First-principles data

| crystal | space group | functional | remark | highest Γ-point phonon frequency [1/cm] |
|---|---|---|---|---|
| As2CaGa2 | R-3m | PBE | without LO-TO splitting | 264 |